DFT results

When SnGe₃Si₂N₈ (space group No. 6) is calculated with GLLB-SC, the average electron effective mass is 0.30 m₀. When Pb₅Ge₃O₈ (space group No. 8) is calculated with LDA, the average electron effective mass is 0.63 m₀. We ran PBE on Y₆TaNbO₁₄ (space group No. 12) ((010) biaxial strain, ε = -0.75%) (remark: doubtful) and found that its average electron effective mass is 2.52 m₀. When WMoS₂Se₂ (space group No. 187) is calculated with rev-vdW-DF2 (remark: doubtful), the average electron effective mass is 0.54 m₀. When W₂Mo₂S₇Se (space group No. 156) is calculated with PBE+D3(BJ), the average electron effective mass is 0.56 m₀. We ran PBE on ordered Zr₀.₅Ti₀.₅O₂ (space group No. 7) (+1.5% uniaxial strain parallel to [100]) (remark: doubtful) and found that its average electron effective mass is 2.26 m₀. When Ca3PbF8 (space group Cmmm) is calculated with GLLB-SC, the average electron effective mass is 1.27 m₀. We ran PBEsol on LuTlTe2 (space group I4/mcm) and found that its average electron effective mass is 0.26 m₀.